DFT results

Compound  Space group  Case  Functional  Remark  Result  experiment
H interstitial defect in amorphous InGaZnO4, cooling rate = 270 K/ps  -  Fermi level at the conduction band minimum (CBM), statistics over 32 possible electron trap sites  hybrid DFT (HSE06)  a learned potential made the glass  sites stable in the +1 charge state, as a share of all sites 100 %  -
quartz (silicon dioxide)  No. 154  missing Si atom (v_{Si}), q = -3, S = 1/2, approximately C1 symmetry  PBEsol on HSE06 geometries  HSE06, which gave the structure, may spread the hole too far  combined contribution of all oxygen atoms to the net spin magnetisation 0.98 electrons; combined contribution of all silicon atoms to the net spin magnetisation 0.02 electrons  -
NH2/NH-terminated β-Si3N4(0001) (6.0 NH2 nm⁻², 6.0 NH nm⁻²)  -  gain peak (mostly the bend of NH bonded to Hf and Si) in the infrared difference spectrum (after less before, reacting groups only, field normal to the surface, 20 cm-1 line width) of the step N-H* + HfCp(NMe2)3 → N-Hf(C5H5)(NMe2)2* + HNMe2, 1.5 nm² per periodic cell  r²SCAN+rVV10  such values missed their lab check in r2SCAN+rVV10; the product may have lower forms  band position (harmonic approximation) 1121 1/cm  -
c-[CH2CH2CH2CH2CH2] adsorbed on MnP-structured RhSi(011) with Si termination (axis order b < a < c)  -  -  rev-vdW-DF2  this method missed its lab check on binding energies  harmonic Gibbs free energy of adsorption at 10 Pa and 200 °C 0.66 eV; harmonic Gibbs free energy of adsorption at 10 Pa and 300 °C 0.90 eV; harmonic Gibbs free energy of adsorption at 10 Pa and 400 °C 1.14 eV  -
single Ag atom on free-standing ML 1H-MoSe2 with a pair of nearest-neighbour vacant Se columns  -  adsorbed state, relaxed  r²SCAN+rVV10  -  net Bader charge of Ag 0.15 e; atomic moment of silver by Hirshfeld analysis 0.00 μB; spin moment of the whole cell (N↑ − N↓) 1 μB; d_min(Ag–Mo) 2.80 Å  -
MgCl2 (10-14)  -  ligand transfer Cl* + HCOOH → HCOO* + HCl, which hands HCOO to a top Mg atom (originally bonded to 5 Cl), 1.56 nm² slab cell  r²SCAN+rVV10  -  d(O–Mg) of the new bond in the product 1.93 Å  -
gas-phase dissociative electron attachment e⁻ + MgCpH → MgH⁻ + Cp  -  -  ωB97M-V//ωB97X-D3(BJ)  not checked against measurements  0 K thermochemical limit for the reaction 2.87 eV  -
antipolar o-Hf0.5Zr0.5O2 (Pbca) with 6.25% Gd cation substitution compensated by 1.56% vacancies on the O sublattice  -  on a (001) polar-phase template at -2% epitaxial strain, in its own energetically favored orientation, one Hf15Zr15Gd2O63 quasirandom configuration  DFT-PBEsol  not checked against measurements  pseudocubic lattice parameter, shortest axis 4.951 Å; intermediate edge length of the pseudocubic cell 5.154 Å; longest pseudocubic axis 5.261 Å  -
tungsten (W)  No. 229  P_{i} diffusion, rate-limiting transition state for 3D diffusion, P adjacent to 6 W  DFT (r2SCAN)  -  d_min(P-W) 2.17 Å; P offset from the nearest ideal W position 1.71 Å; phosphorus hopping distance 0.81 Å  -
reaction cyclo[C(C)CCC(CC)CHCH]* → cyclo[C(C)CCC(C)CHCH]* + C* on Ru(10-15)  -  -  rev-vdW-DF2  not checked against measurements  ΔE_rxn (species adsorbed separately) 0.14 eV  -
pentamolybdenum trisilicide (Mo5Si3)  No. 140  Mo on the Si site (Mo_{Si}), 4-fold site with point symmetry 422  PBEsol + dilute-defect thermodynamics with r²SCAN vibrations  not checked against measurements  log10 of the equilibrium defect concentration per lattice site at 400 °C in the stoichiometric crystal -16.2; log10 of the equilibrium defect concentration per lattice site at 400 °C with 0.2 at.% excess Mo -9.9; log10 of the equilibrium defect concentration per lattice site at 400 °C with 0.2 at.% excess Si -22.5  -
bare a-HfO2 surface  -  surface Hf atom (bonded to 7 O; 2.2 Å below the surface's top heavy atom; one of 2 alike)  r²SCAN ΔSCF on r²SCAN+rVV10 geometries  its lab check passed, but had no case like this; one small patch, and a learned potential made the glass; less sure for a transition metal in a compound  Hf 4f7/2 core-level shift with respect to the substrate line 0.25 eV; initial-state part of BE(Hf 4f7/2) − BE(substrate Hf 4f7/2) 0.23 eV; final-state component of the Hf 4f7/2 CLS (referenced to the substrate line) 0.02 eV  -
H2 on (CH3)3CN-precovered Mo(110) (2.9 (CH3)3CN/nm²)  -  slab cell with a surface area of 1.75 nm²  rev-vdW-DF2  an adsorbed state may be short-lived; it may split as it lands  shortest adsorbate-to-substrate H–Mo bond distance 1.88 Å; intramolecular H–H bond length of the adsorbed species 0.89 Å  -
gas-phase dissociative electron attachment e⁻ + SiH3(nPr) → SiH2(nPr) + H⁻  -  -  B2GP-PLYP-D3(BJ)//ωB97X-D3(BJ)  not checked against measurements  0 K thermochemical limit for the reaction 3.33 eV  -
vapor-phase conversion of Mo(C6H6)(CO)2 into MoH(C6H6)(NH2)(CO)2 via NH3 oxidative addition  -  -  ωB97X-D3(BJ)  -  Hirshfeld charge of the molybdenum atom in the product 0.34 e  -
amorphous In-Ga-Zn oxide (In:Ga:Zn = 1:2:1)  -  O atom (bonded to 1 Ga and 2 Zn; 2.35 Å from the defect) at an O vacancy (charge 0; the missing O was bonded to 1 In and 2 Ga; nearest metals Ga at 1.4 Å, In at 1.7 Å, Ga at 2.9 Å, Zn at 3.3 Å and Ga at 3.4 Å)  DFT (r2SCAN)  not checked against measurements; a learned potential made the glass; with the core hole its sign may differ  initial-state ΔBE(O 1s) vs. the O mean in the defect-free film -0.14 eV; defect-induced initial-state shift in the O 1s binding energy of the same atom 0.26 eV  -
gas-phase dissociative electron attachment e⁻ + TaF5(NMe3) → TaF5⁻ + NMe3  -  -  ωB97M-V//ωB97X-D3(BJ)  not checked against measurements  0 K thermochemical limit for the reaction 0.28 eV  -
N on O's site in a stack of monoclinic HfO2(001) between Ti3AlC(001) electrodes  -  1.7 Å from the electrode's outer plane at interface 1, at a site bonded to 2 Hf + 1 Ti, 7.5×10¹³ per cm²  DFT-PBEsol  one site in one model; the defect moves or rebonds away from this site  number of electrons transferred from the defect to the electrode (Bader) -0.82; Q_Bader(N) -1.93 e  -
NH2/H-terminated AlN(10-10) (one NH2 on each surface Al, one H on each surface N)  -  gain peak (mostly the C-H stretch of CH2 bonded to C and N; the higher in wavenumber of 2 such) in the infrared difference spectrum (after less before, reacting groups only, field normal to the surface, 20 cm-1 line width) of the step N-H* + Hf(NEtMe)4 → N-Hf(NEtMe)3* + HNEtMe, 0.9 nm² per periodic cell  r²SCAN+rVV10  not checked against measurements; noisy force constants; the product may have lower forms  height-matched single-line IR intensity gained per simulation cell 19 km/mol  -
one V atom on free-standing monolayer 1H-TaS2 with two S vacancies, one in each face and as close as they can be  -  where it lands  rev-vdW-DF2  the same calculation in r2SCAN+rVV10 missed its lab check  vertical distance from the sheet midplane 1.95 Å  -
NH3 adsorbate on Ir(111) precovered with acetylacetonate (acac) at an areal density of 3.1 nm⁻²  -  1.61 nm² cell, acac: acetylacetonate  rev-vdW-DF2  this method missed its lab check on clean surfaces; the layer rearranges into a higher form than its reference, and a lower one may exist; the layer has a lower arrangement that the search missed; the search may have missed a lower arrangement of the layer  adsorption energy (negative values indicate binding) -0.84 eV  -
heavily indium-doped 3C-SiC (F-43m) with 1.56% silicon-site substitution (7.6×10²⁰ cm⁻³)  -  without spin-orbit coupling, periodic arrangement of neutral dopant atoms, undoped bulk r2SCAN cell dimensions  LAK on r²SCAN geometries  not checked against measurements; its carriers are neither clearly free nor bound  CBM energy of the doped crystal relative to the pristine CBM, after alignment at the host cores 0.046 eV; retained spectral weight at the conduction band minimum (CBM) 98 %; In share of the CB edge 1.5 %; conduction band edge spin splitting (minority minus majority) -0.001 eV  -
non-crystalline Ta2O5 with 4.7 surface OH groups per square nanometer  -  acetylacetone (enol) adsorbed, in-plane cell area 1.27 nm²  rev-vdW-DF2//r²SCAN+rVV10  not checked against measurements; one patch of a glass that a learned potential made; the slab has a lower form  E_ads of the molecule (negative = bound) -1.17 eV  -
gaseous InMe2Cl⁺  -  doublet, cation of: chlorodimethylindium  ωB97X-D3(BJ)  -  ZPVE 1.929 eV  -
Si42C10O64 model of amorphous silicon oxycarbide containing 9 at.% carbon and no hydrogen  -  one HF molecule, site of lowest insertion energy in one supercell, nearest atom of the unperturbed glass 2.62 Å from its center, tightest contact H–O 1.69 Å  PBE0-D3(BJ) on r²SCAN+rVV10 geometries  not checked against measurements; the glass is a bond-switching model; for the intact gas, which may also react with the glass  gas insertion energy E_ins (w.r.t. the free gas, negative for binding) -0.43 eV  -
scandium-doped wurtzite GaN (41.7% of cation sites) with dopants only in alternate basal planes  -  supercell of Ga28Sc20N48, σij = 0 for all components  hybrid DFT (HSE06)  not checked against measurements  ε11^S (static, ⊥ c) 10.90; clamped static relative permittivity along the c axis 12.31  -
amorphous Si2N2O with 1.7 NH2, 3.4 OH and 3.4 NH per nm²  -  band of the bend of OH bonded to Si (mixed with the antisymmetric Si-N stretch of NH bonded to two Si; the 2nd highest in wavenumber of 3 such; one mode per cell), 1.2 nm² cell  rev-vdW-DF2  such values missed their lab check in r2SCAN+rVV10; one small patch, and a learned potential made the glass  band position (harmonic approximation) 910 1/cm  -
niobium disilicide (NbSi2)  No. 181  (10-11) surface, outer planes as cut: Si/NbSi/Nb/NbSi at depths of 0.0/0.5/1.1/1.7 Å  optB88-vdW//rev-vdW-DF2  not checked against measurements  work function φ 4.67 eV  NbSi2 (P6222): work function = 4.2 eV
reaction Co(tmeda)Cl2* → Co(CH3N(CH2)CH2CH2N(CH3)CH3)Cl2* + H* on Al/Co-terminated CoAl(110)  -  tmeda: tetramethylethylenediamine  RPBE//rev-vdW-DF2  -  transition-state energy relative to the gas-phase reactant 1.13 eV  -
electron-impact ion-pair formation from gas-phase La(SiH3)Cl2 giving La(SiH3)Cl⁺ and Cl⁻  -  -  CCSD(T)//ωB97X-D3(BJ)  not checked against measurements  0 K thermochemical limit for the reaction 7.54 eV  -
Cr–Ga pair (neutral atoms, isolated)  -  lowest electronic state found, head-on collision, vs. center-of-mass energy  scalar-relativistic r²SCAN  not checked against measurements  internuclear separation at closest approach for E = 1000 eV 0.530 Å; internuclear separation at closest approach for E = 3000 eV 0.3741 Å  -
an As dangling bond (backed by one Al, one Ga and one In) with added Cl near the interface of Al2O3 on As-terminated In0.5Ga0.5As(001)  -  0.8 Å into the In0.5Ga0.5As from interface 2, the lower As-terminated (001) face of In0.5Ga0.5As against Al2O3  hybrid DFT (HSE06)  one site in one model; shallow levels aren't counted; a lower structure may be missing; the passivant doesn't stay bonded at the defect; includes a wider rearrangement of the stack; the defect moves or rebonds away from this site  stable charge state at the VBM of In0.5Ga0.5As -1 e; stable charge q at the In0.5Ga0.5As conduction-band edge Fermi level position -2 e  -